Relaxed structures from a DFT study of Ir on Pd's site at the 1/2⟨110⟩ edge dislocation in Pd (Fm-3m)

They can include metastable forms and reference structures, such as a clean host or a free molecule. Learned potentials proposed many of the starting structures, and made any amorphous part.

The defect in the dipole's cell (IrPd743), relaxed in PBEsol with the first 504 atoms held:
744
Lattice="42.7653 0 0 0.0709 26.8455 2.3746 0 0 9.4982" pbc="T T T"
Pd 19.952 1.072 0.744
Pd 17.099 1.223 0.717
Pd 42.672 1.163 0.729
Pd 2.759 1.301 0.702
Pd 5.615 1.403 0.681
Pd 8.49 1.445 0.675
Pd 11.375 1.429 0.677
Pd 14.242 1.353 0.69
Pd 28.56 7.422 0.691
Pd 31.296 7.415 0.692
Pd 34.032 7.45 0.688
Pd 25.825 7.469 0.686
Pd 36.768 7.527 0.678
Pd 23.094 7.56 0.677
Pd 17.703 7.836 0.699
Pd 2.09 7.926 0.721
Pd 34.149 0.783 0.792
Pd 36.985 0.884 0.775
Pd 39.826 1.018 0.753
Pd 15.075 7.994 0.783
Pd 4.701 8.055 0.832
Pd 12.482 8.064 0.921
Pd 9.889 8.043 1.013
Pd 7.291 8.064 0.969
Pd 1.243 3.424 1.444
Pd 15.761 3.484 1.424
Pd 4.111 3.552 1.403
Pd 7.01 3.616 1.367
Pd 9.948 3.619 1.358
Pd 12.875 3.589 1.381
Pd 29.904 2.946 1.537
Pd 27.099 2.981 1.532
Pd 32.707 2.965 1.535
Pd 35.514 3.035 1.523
Pd 24.288 3.066 1.517
Pd 38.33 3.146 1.502
Pd 21.464 3.19 1.493
Pd 18.623 3.336 1.463
Pd 41.16 3.28 1.475
Pd 32.646 9.678 1.485
Pd 35.349 9.732 1.488
Pd 38.043 9.832 1.492
Pd 19.187 10.027 1.525
Pd 40.721 9.968 1.505
Pd 0.616 10.122 1.538
Pd 16.535 10.191 1.566
Pd 3.267 10.27 1.586
Pd 5.924 10.349 1.65
Pd 13.882 10.313 1.624
Pd 37.923 16.639 1.573
Pd 40.577 16.795 1.613
Pd 0.483 16.94 1.633
Pd 3.171 17.056 1.639
Pd 5.872 17.128 1.643
Pd 11.281 17.143 1.644
Pd 13.982 17.092 1.639
Pd 8.577 17.154 1.645
Pd 11.226 10.348 1.686
Pd 8.577 10.352 1.699
Pd 8.475 5.786 1.98
Pd 11.438 5.781 2
Pd 14.426 5.729 2.107
Pd 5.493 5.775 2.059
Pd 39.642 5.413 2.242
Pd 20.17 5.457 2.229
Pd 42.453 5.544 2.21
Pd 17.334 5.599 2.187
Pd 2.546 5.68 2.16
Pd 25.754 5.236 2.28
Pd 28.529 5.183 2.29
Pd 31.3 5.176 2.292
Pd 34.073 5.216 2.284
Pd 22.97 5.331 2.259
Pd 36.852 5.298 2.267
Pd 36.66 12.037 2.307
Pd 39.332 12.167 2.324
Pd 41.996 12.32 2.348
Pd 4.317 26.004 2.342
Pd 12.827 26.043 2.337
Pd 7.152 26.075 2.332
Pd 9.99 26.089 2.332
Pd 1.894 12.47 2.375
Pd 15.253 12.525 2.39
Pd 4.564 12.58 2.404
Pd 7.238 12.622 2.434
Pd 9.909 12.623 2.443
Pd 12.581 12.602 2.422
Pd 39.099 18.989 2.442
Pd 4.473 19.346 2.444
Pd 7.209 19.397 2.438
Pd 9.945 19.406 2.438
Pd 12.681 19.374 2.441
Pd 35.701 25.475 2.435
Pd 38.553 25.603 2.409
Pd 41.402 25.748 2.385
Pd 1.48 25.888 2.362
Pd 15.665 25.943 2.352
Pd 41.786 19.131 2.461
Pd 1.74 19.254 2.455
Pd 9.933 1.444 3.05
Pd 21.734 7.62 3.048
Pd 38.132 7.58 3.047
Pd 40.849 7.706 3.042
Pd 38.405 0.949 3.139
Pd 18.526 1.148 3.105
Pd 41.248 1.09 3.115
Pd 1.333 1.235 3.09
Pd 15.671 1.293 3.078
Pd 4.186 1.359 3.065
Pd 7.05 1.432 3.051
Pd 12.811 1.399 3.056
Pd 27.192 7.44 3.064
Pd 29.928 7.414 3.066
Pd 32.664 7.428 3.065
Pd 24.458 7.51 3.056
Pd 35.4 7.484 3.058
Pd 0.767 7.849 3.065
Pd 19.036 7.759 3.056
Pd 16.382 7.917 3.107
Pd 3.401 8 3.143
Pd 37.971 14.367 3.131
Pd 32.732 0.751 3.17
Pd 35.567 0.828 3.159
Pd 13.777 8.047 3.224
Pd 40.634 14.519 3.158
Pd 0.533 14.671 3.181
Pd 3.207 14.797 3.197
Pd 13.942 14.833 3.203
Pd 5.89 14.87 3.212
Pd 8.575 14.893 3.223
Pd 11.259 14.882 3.219
Pd 3.027 21.535 3.233
Pd 5.805 21.612 3.218
Pd 8.577 21.646 3.212
Pd 11.348 21.633 3.215
Pd 14.124 21.575 3.226
Pd 5.997 8.076 3.279
Pd 37.345 21.156 3.336
Pd 40.196 21.293 3.289
Pd 0.238 21.423 3.258
Pd 8.589 8.047 3.383
Pd 11.187 8.053 3.356
Pd 8.476 3.621 3.733
Pd 11.417 3.611 3.74
Pd 17.194 3.412 3.819
Pd 42.581 3.352 3.835
Pd 2.674 3.493 3.799
Pd 14.322 3.546 3.776
Pd 5.555 3.595 3.758
Pd 31.305 2.949 3.912
Pd 25.695 3.018 3.901
Pd 28.502 2.957 3.91
Pd 34.11 2.994 3.905
Pd 22.878 3.124 3.88
Pd 36.921 3.086 3.888
Pd 39.743 3.211 3.863
Pd 20.046 3.261 3.853
Pd 33.998 9.699 3.861
Pd 36.698 9.776 3.864
Pd 39.384 9.897 3.871
Pd 42.053 10.044 3.894
Pd 17.86 10.109 3.918
Pd 1.941 10.2 3.935
Pd 4.595 10.321 3.991
Pd 12.553 10.34 4.032
Pd 15.209 10.262 3.968
Pd 39.249 16.718 3.97
Pd 41.91 16.87 4
Pd 1.825 17.003 4.012
Pd 4.52 17.098 4.015
Pd 7.224 17.146 4.019
Pd 12.632 17.124 4.016
Pd 9.929 17.153 4.02
Pd 41.49 23.557 4.024
Pd 1.553 23.69 3.998
Pd 15.594 23.741 3.99
Pd 4.367 23.796 3.978
Pd 12.782 23.831 3.973
Pd 7.174 23.86 3.968
Pd 9.977 23.872 3.967
Pd 9.901 10.349 4.076
Pd 7.252 10.355 4.055
Pd 38.644 23.414 4.054
Pd 6.989 5.788 4.382
Pd 9.954 5.783 4.352
Pd 12.933 5.767 4.423
Pd 4.006 5.738 4.491
Pd 15.892 5.67 4.529
Pd 24.363 5.279 4.645
Pd 21.572 5.391 4.62
Pd 38.245 5.352 4.63
Pd 18.758 5.527 4.585
Pd 41.043 5.477 4.601
Pd 1.108 5.613 4.563
Pd 27.142 5.204 4.661
Pd 29.914 5.174 4.666
Pd 32.686 5.19 4.664
Pd 35.461 5.252 4.652
Pd 35.319 11.989 4.675
Pd 37.998 12.097 4.69
Pd 40.665 12.242 4.71
Pd 0.562 12.397 4.736
Pd 42.824 25.82 4.747
Pd 17.086 25.878 4.738
Pd 2.899 25.951 4.726
Pd 5.735 26.046 4.71
Pd 14.246 25.999 4.718
Pd 8.571 26.089 4.706
Pd 11.409 26.073 4.708
Pd 3.228 12.533 4.763
Pd 16.587 12.46 4.75
Pd 5.901 12.609 4.794
Pd 8.574 12.625 4.817
Pd 11.244 12.617 4.81
Pd 13.917 12.572 4.78
Pd 37.772 18.913 4.79
Pd 40.437 19.062 4.831
Pd 0.378 19.195 4.834
Pd 3.105 19.305 4.824
Pd 14.048 19.342 4.819
Pd 5.841 19.377 4.815
Pd 8.577 19.406 4.812
Pd 11.313 19.395 4.813
Pd 37.128 25.535 4.797
Pd 39.978 25.675 4.771
Pd 5.615 1.403 5.43
Pd 8.49 1.445 5.424
Pd 11.375 1.429 5.426
Pd 14.242 1.353 5.44
Pd 28.56 7.422 5.44
Pd 31.296 7.415 5.441
Pd 34.032 7.45 5.437
Pd 25.825 7.469 5.435
Pd 36.768 7.527 5.427
Pd 23.094 7.56 5.426
Pd 39.493 7.641 5.417
Pd 20.381 7.686 5.423
Pd 17.703 7.836 5.448
Pd 42.196 7.776 5.423
Pd 34.149 0.783 5.541
Pd 36.985 0.884 5.524
Pd 39.826 1.018 5.502
Pd 19.952 1.072 5.493
Pd 17.099 1.223 5.466
Pd 42.672 1.163 5.478
Pd 2.759 1.301 5.452
Pd 2.09 7.926 5.47
Pd 15.075 7.994 5.532
Pd 36.638 14.301 5.492
Pd 39.303 14.441 5.519
Pd 41.965 14.597 5.545
Pd 4.701 8.055 5.581
Pd 1.869 14.739 5.564
Pd 4.548 14.841 5.579
Pd 15.282 14.788 5.569
Pd 7.233 14.886 5.593
Pd 9.917 14.891 5.597
Pd 12.601 14.864 5.586
Pd 41.603 21.359 5.647
Pd 1.634 21.482 5.619
Pd 4.417 21.579 5.599
Pd 7.191 21.635 5.588
Pd 9.963 21.645 5.587
Pd 12.735 21.609 5.594
Pd 7.291 8.064 5.718
Pd 12.482 8.064 5.67
Pd 38.778 21.224 5.683
Pd 9.889 8.043 5.763
Pd 7.01 3.616 6.116
Pd 9.948 3.619 6.107
Pd 12.875 3.589 6.13
Pd 21.464 3.19 6.242
Pd 18.623 3.336 6.212
Pd 41.16 3.28 6.225
Pd 1.243 3.424 6.193
Pd 15.761 3.484 6.173
Pd 4.111 3.552 6.153
Pd 32.646 9.678 6.234
Pd 35.349 9.732 6.237
Pd 38.043 9.832 6.241
Pd 29.904 2.946 6.286
Pd 27.099 2.981 6.281
Pd 32.707 2.965 6.284
Pd 35.514 3.035 6.272
Pd 24.288 3.066 6.266
Pd 38.33 3.146 6.251
Pd 19.187 10.027 6.274
Pd 40.721 9.968 6.254
Pd 0.616 10.122 6.287
Pd 16.535 10.191 6.316
Pd 3.267 10.27 6.336
Pd 37.923 16.639 6.322
Pd 5.771 23.834 6.346
Pd 8.575 23.873 6.341
Pd 11.379 23.858 6.343
Pd 5.924 10.349 6.399
Pd 11.226 10.348 6.435
Pd 13.882 10.313 6.373
Pd 8.577 10.352 6.448
Pd 40.577 16.795 6.362
Pd 0.483 16.94 6.382
Pd 3.171 17.056 6.388
Pd 5.872 17.128 6.392
Pd 11.281 17.143 6.393
Pd 13.982 17.092 6.388
Pd 8.577 17.154 6.395
Pd 37.213 23.344 6.448
Pd 40.069 23.486 6.413
Pd 0.141 23.626 6.385
Pd 2.961 23.748 6.362
Pd 14.187 23.792 6.355
Pd 8.475 5.786 6.729
Pd 11.438 5.781 6.749
Pd 5.493 5.775 6.808
Pd 17.334 5.599 6.937
Pd 2.546 5.68 6.909
Pd 14.426 5.729 6.856
Pd 25.754 5.236 7.029
Pd 28.529 5.183 7.039
Pd 31.3 5.176 7.041
Pd 34.073 5.216 7.034
Pd 22.97 5.331 7.008
Pd 36.852 5.298 7.016
Pd 39.642 5.413 6.991
Pd 20.17 5.457 6.978
Pd 42.453 5.544 6.959
Pd 36.66 12.037 7.057
Pd 39.332 12.167 7.073
Pd 41.996 12.32 7.097
Pd 1.894 12.47 7.124
Pd 15.253 12.525 7.139
Pd 41.402 25.748 7.134
Pd 1.48 25.888 7.111
Pd 15.665 25.943 7.102
Pd 4.317 26.004 7.091
Pd 12.827 26.043 7.086
Pd 7.152 26.075 7.082
Pd 9.99 26.089 7.081
Pd 4.564 12.58 7.153
Pd 7.238 12.622 7.183
Pd 9.909 12.623 7.192
Pd 12.581 12.602 7.171
Pd 39.099 18.989 7.191
Pd 41.786 19.131 7.21
Pd 1.74 19.254 7.204
Pd 4.473 19.346 7.193
Pd 7.209 19.397 7.187
Pd 9.945 19.406 7.187
Pd 12.681 19.374 7.19
Pd 35.701 25.475 7.185
Pd 38.553 25.603 7.159
Pd 1.333 1.235 7.839
Pd 15.671 1.293 7.827
Pd 4.186 1.359 7.814
Pd 7.05 1.432 7.799
Pd 9.933 1.444 7.799
Pd 12.811 1.399 7.805
Pd 27.192 7.44 7.813
Pd 29.928 7.414 7.815
Pd 32.664 7.428 7.814
Pd 24.458 7.51 7.805
Pd 35.4 7.484 7.807
Pd 21.734 7.62 7.797
Pd 38.132 7.58 7.796
Pd 40.849 7.706 7.791
Pd 0.767 7.849 7.814
Pd 19.036 7.759 7.804
Pd 32.732 0.751 7.919
Pd 35.567 0.828 7.908
Pd 38.405 0.949 7.887
Pd 18.526 1.148 7.854
Pd 41.248 1.09 7.864
Pd 16.382 7.917 7.856
Pd 3.401 8 7.892
Pd 37.971 14.367 7.88
Pd 40.634 14.519 7.907
Pd 0.533 14.671 7.93
Pd 3.207 14.797 7.946
Pd 13.777 8.047 7.973
Pd 5.997 8.076 8.028
Pd 13.942 14.833 7.953
Pd 5.89 14.87 7.961
Pd 8.575 14.893 7.972
Pd 11.259 14.883 7.968
Pd 40.196 21.293 8.038
Pd 0.238 21.423 8.007
Pd 3.027 21.535 7.982
Pd 5.805 21.612 7.967
Pd 8.577 21.646 7.961
Pd 11.348 21.633 7.964
Pd 14.124 21.575 7.975
Pd 8.589 8.047 8.132
Pd 11.187 8.053 8.105
Pd 37.345 21.156 8.085
Pd 2.674 3.493 8.548
Pd 14.322 3.546 8.525
Pd 5.555 3.595 8.507
Pd 8.476 3.621 8.482
Pd 11.417 3.611 8.489
Pd 22.878 3.124 8.629
Pd 36.921 3.086 8.637
Pd 39.743 3.211 8.612
Pd 20.046 3.261 8.602
Pd 17.194 3.412 8.568
Pd 42.581 3.352 8.584
Pd 33.998 9.699 8.61
Pd 36.698 9.776 8.613
Pd 39.384 9.897 8.62
Pd 42.053 10.044 8.642
Pd 31.305 2.949 8.66
Pd 25.695 3.018 8.65
Pd 28.502 2.957 8.659
Pd 34.11 2.994 8.654
Pd 17.86 10.109 8.667
Pd 1.941 10.2 8.684
Pd 4.595 10.321 8.74
Pd 15.209 10.262 8.717
Pd 39.249 16.718 8.719
Pd 41.91 16.87 8.749
Pd 1.553 23.69 8.748
Pd 15.594 23.741 8.739
Pd 4.367 23.796 8.727
Pd 12.782 23.831 8.722
Pd 7.174 23.86 8.717
Pd 9.977 23.872 8.716
Pd 9.901 10.349 8.825
Pd 12.553 10.34 8.781
Pd 7.252 10.355 8.804
Pd 1.825 17.003 8.761
Pd 4.52 17.098 8.764
Pd 7.224 17.146 8.768
Pd 12.632 17.124 8.765
Pd 9.929 17.153 8.769
Pd 38.644 23.414 8.804
Pd 41.49 23.557 8.773
Pd 6.989 5.788 9.131
Pd 9.954 5.783 9.101
Pd 4.006 5.738 9.24
Pd 12.933 5.767 9.172
Pd 18.758 5.527 9.334
Pd 1.108 5.613 9.312
Pd 15.892 5.67 9.278
Pd 27.142 5.204 9.41
Pd 29.914 5.174 9.415
Pd 32.686 5.19 9.413
Pd 24.363 5.279 9.394
Pd 35.461 5.252 9.401
Pd 21.572 5.391 9.368
Pd 38.245 5.352 9.379
Pd 41.043 5.477 9.35
Pd 35.319 11.989 9.424
Pd 37.998 12.097 9.438
Pd 40.665 12.242 9.459
Pd 0.562 12.397 9.485
Pd 3.228 12.533 9.512
Pd 16.587 12.46 9.499
Pd 5.901 12.609 9.543
Pd 13.917 12.572 9.529
Pd 37.772 18.913 9.539
Pd 37.128 25.535 9.546
Pd 39.978 25.675 9.52
Pd 42.824 25.82 9.496
Pd 17.086 25.878 9.487
Pd 2.899 25.951 9.474
Pd 5.735 26.046 9.459
Pd 14.246 25.999 9.467
Pd 8.571 26.089 9.455
Pd 11.409 26.073 9.457
Pd 8.574 12.625 9.566
Pd 11.244 12.617 9.559
Pd 40.437 19.062 9.58
Pd 0.378 19.195 9.583
Pd 3.105 19.305 9.573
Pd 14.048 19.342 9.568
Pd 5.841 19.377 9.564
Pd 8.577 19.406 9.561
Pd 11.313 19.395 9.562
Pd 39.493 7.641 10.166
Pd 20.381 7.686 10.172
Pd 42.196 7.776 10.172
Pd 36.638 14.301 10.241
Pd 39.303 14.441 10.268
Pd 41.965 14.597 10.294
Pd 1.869 14.739 10.313
Pd 4.548 14.841 10.328
Pd 15.282 14.788 10.318
Pd 7.233 14.886 10.342
Pd 9.917 14.891 10.346
Pd 12.601 14.864 10.335
Pd 4.417 21.579 10.348
Pd 7.191 21.635 10.337
Pd 9.963 21.645 10.336
Pd 12.735 21.609 10.343
Pd 38.778 21.224 10.432
Pd 41.603 21.359 10.396
Pd 1.634 21.482 10.368
Pd 0.141 23.626 11.134
Pd 2.961 23.748 11.111
Pd 5.771 23.834 11.095
Pd 14.187 23.792 11.104
Pd 8.575 23.873 11.09
Pd 11.379 23.858 11.092
Pd 37.213 23.344 11.197
Pd 40.069 23.486 11.162
Pd 28.476 0.741 0.796
Pd 31.313 0.734 0.797
Pd 25.641 0.808 0.787
Pd 22.801 0.927 0.767
Pd 27.237 9.693 1.486
Pd 29.941 9.667 1.483
Pd 24.539 9.763 1.491
Pd 21.854 9.88 1.501
Pd 27.314 16.488 1.469
Pd 32.613 16.467 1.459
Pd 35.27 16.51 1.52
Pd 24.661 16.575 1.524
Pd 22.004 16.703 1.574
Pd 19.348 16.857 1.61
Pd 16.674 16.994 1.629
Pd 28.649 18.783 2.146
Pd 31.259 18.77 2.135
Pd 33.86 18.748 2.246
Pd 28.61 11.938 2.282
Pd 31.293 11.93 2.281
Pd 25.926 11.981 2.296
Pd 33.978 11.957 2.293
Pd 23.248 12.084 2.312
Pd 20.58 12.225 2.334
Ir 26.075 18.724 2.259
Pd 17.919 12.385 2.361
Pd 36.46 18.837 2.373
Pd 23.495 18.909 2.372
Pd 20.837 19.049 2.435
Pd 15.412 19.299 2.447
Pd 27.079 25.407 2.449
Pd 24.219 25.511 2.426
Pd 21.36 25.659 2.399
Pd 18.509 25.807 2.374
Pd 18.133 19.187 2.451
Pd 29.955 25.373 2.452
Pd 32.838 25.396 2.452
Pd 21.377 0.998 3.13
Pd 27.289 14.215 3.076
Pd 29.96 14.198 3.06
Pd 32.629 14.202 3.073
Pd 24.615 14.289 3.104
Pd 35.303 14.251 3.103
Pd 21.947 14.421 3.134
Pd 29.894 0.73 3.172
Pd 27.057 0.768 3.168
Pd 24.221 0.864 3.152
Pd 19.286 14.582 3.162
Pd 16.62 14.729 3.184
Pd 16.909 21.476 3.245
Pd 22.544 21.215 3.312
Pd 19.709 21.349 3.271
Pd 25.485 21.035 3.38
Pd 34.411 21.054 3.433
Pd 31.43 21.036 3.524
Pd 28.492 21.054 3.523
Pd 28.648 16.471 3.819
Pd 31.29 16.469 3.811
Pd 25.887 9.721 3.863
Pd 28.589 9.675 3.858
Pd 31.293 9.668 3.858
Pd 23.195 9.816 3.869
Pd 20.518 9.95 3.885
Pd 25.99 16.51 3.859
Pd 33.943 16.478 3.863
Pd 23.325 16.612 3.924
Pd 36.598 16.567 3.923
Pd 20.677 16.778 3.968
Pd 18.013 16.929 3.996
Pd 15.33 17.049 4.009
Pd 21.263 23.472 4.039
Pd 18.419 23.616 4.012
Pd 27.011 23.214 4.124
Pd 29.954 23.208 4.15
Pd 32.887 23.211 4.135
Pd 24.139 23.307 4.07
Pd 35.78 23.282 4.095
Pd 27.373 18.772 4.543
Pd 29.972 18.78 4.497
Pd 32.566 18.754 4.553
Pd 29.951 11.93 4.654
Pd 32.635 11.938 4.66
Pd 24.586 12.025 4.679
Pd 27.267 11.954 4.664
Pd 21.913 12.147 4.697
Pd 19.249 12.304 4.722
Pd 24.789 18.805 4.683
Pd 35.156 18.777 4.69
Pd 22.163 18.97 4.785
Pd 19.489 19.12 4.82
Pd 16.777 19.247 4.825
Pd 28.511 25.385 4.828
Pd 31.401 25.38 4.828
Pd 34.273 25.428 4.82
Pd 25.645 25.452 4.813
Pd 22.792 25.581 4.784
Pd 19.935 25.732 4.761
Pd 28.624 14.203 5.44
Pd 31.293 14.197 5.438
Pd 28.476 0.741 5.546
Pd 31.313 0.733 5.546
Pd 25.64 0.81 5.537
Pd 22.8 0.929 5.516
Pd 25.951 14.25 5.46
Pd 33.966 14.218 5.462
Pd 23.279 14.346 5.494
Pd 20.617 14.5 5.524
Pd 17.954 14.659 5.548
Pd 18.308 21.415 5.632
Pd 15.515 21.529 5.609
Pd 24.004 21.133 5.716
Pd 21.126 21.28 5.662
Pd 35.893 21.096 5.75
Pd 29.948 21.039 5.913
Pd 32.914 21.036 5.864
Pd 26.982 21.052 5.85
Pd 27.237 9.692 6.235
Pd 29.941 9.667 6.232
Pd 24.539 9.761 6.24
Pd 27.313 16.483 6.21
Pd 29.964 16.473 6.18
Pd 32.613 16.467 6.207
Pd 21.854 9.878 6.25
Pd 24.655 16.548 6.269
Pd 35.27 16.511 6.27
Pd 22.005 16.696 6.321
Pd 19.348 16.856 6.359
Pd 16.674 16.994 6.378
Pd 22.699 23.393 6.424
Pd 19.841 23.544 6.399
Pd 17.005 23.681 6.375
Pd 28.479 23.207 6.52
Pd 31.424 23.203 6.521
Pd 34.338 23.235 6.491
Pd 25.569 23.264 6.477
Pd 28.661 18.772 6.888
Pd 31.265 18.77 6.884
Pd 28.609 11.936 7.032
Pd 31.293 11.929 7.03
Pd 25.925 11.98 7.046
Pd 33.978 11.958 7.042
Pd 33.857 18.748 6.996
Pd 26.078 18.771 7.008
Pd 23.248 12.08 7.063
Pd 20.581 12.224 7.084
Pd 17.919 12.385 7.111
Pd 36.458 18.837 7.122
Pd 23.485 18.89 7.126
Pd 21.363 25.656 7.145
Pd 18.51 25.806 7.123
Pd 20.833 19.047 7.183
Pd 18.138 19.187 7.2
Pd 15.414 19.299 7.196
Pd 27.077 25.412 7.199
Pd 29.956 25.375 7.203
Pd 32.84 25.396 7.201
Pd 24.217 25.516 7.174
Pd 27.286 14.215 7.822
Pd 29.958 14.195 7.809
Pd 32.628 14.202 7.822
Pd 29.894 0.729 7.921
Pd 27.059 0.767 7.918
Pd 24.222 0.864 7.903
Pd 21.377 1 7.879
Pd 24.614 14.287 7.853
Pd 35.302 14.251 7.852
Pd 21.95 14.423 7.885
Pd 19.288 14.582 7.911
Pd 16.62 14.729 7.934
Pd 19.713 21.349 8.02
Pd 16.91 21.475 7.994
Pd 25.466 21.088 8.145
Pd 22.552 21.209 8.055
Pd 34.413 21.054 8.18
Pd 28.46 21.032 8.275
Pd 31.429 21.034 8.272
Pd 25.887 9.721 8.613
Pd 28.588 9.675 8.608
Pd 31.294 9.667 8.607
Pd 23.194 9.816 8.619
Pd 20.518 9.95 8.634
Pd 25.981 16.499 8.61
Pd 28.64 16.469 8.56
Pd 31.287 16.468 8.56
Pd 33.94 16.478 8.613
Pd 23.331 16.624 8.67
Pd 36.597 16.567 8.672
Pd 20.679 16.778 8.717
Pd 18.014 16.929 8.745
Pd 15.33 17.049 8.758
Pd 24.125 23.331 8.824
Pd 35.779 23.282 8.844
Pd 21.265 23.471 8.785
Pd 18.421 23.615 8.76
Pd 27.015 23.211 8.883
Pd 29.95 23.199 8.896
Pd 32.886 23.209 8.883
Pd 29.965 18.777 9.245
Pd 27.365 18.74 9.331
Pd 32.562 18.752 9.306
Pd 29.951 11.928 9.403
Pd 32.635 11.938 9.41
Pd 24.585 12.028 9.429
Pd 27.268 11.955 9.412
Pd 21.914 12.152 9.447
Pd 35.155 18.777 9.438
Pd 19.25 12.305 9.471
Pd 24.783 18.836 9.468
Pd 22.156 18.973 9.535
Pd 22.788 25.586 9.535
Pd 19.935 25.732 9.509
Pd 19.487 19.121 9.572
Pd 16.777 19.247 9.573
Pd 28.513 25.38 9.576
Pd 31.4 25.377 9.576
Pd 34.272 25.427 9.57
Pd 25.648 25.454 9.563
Pd 25.951 14.246 10.214
Pd 28.621 14.21 10.189
Pd 31.292 14.196 10.187
Pd 33.965 14.218 10.211
Pd 23.286 14.366 10.247
Pd 20.62 14.502 10.273
Pd 17.955 14.659 10.297
Pd 21.121 21.284 10.411
Pd 18.307 21.415 10.38
Pd 15.515 21.529 10.358
Pd 35.892 21.096 10.5
Pd 23.976 21.163 10.46
Pd 26.949 21.003 10.615
Pd 32.919 21.035 10.611
Pd 29.96 21.038 10.654
Pd 29.966 16.475 10.928
Pd 19.837 23.546 11.148
Pd 17.005 23.681 11.123
Pd 34.337 23.235 11.24
Pd 25.572 23.258 11.225
Pd 22.688 23.403 11.182
Pd 28.472 23.193 11.26
Pd 31.422 23.202 11.269
